According to vdW-DF, α-SnO in P4/nmm (started as P4/nmm) has a structural energy difference relative to the Cmc21 form of -99.64 meV/atom.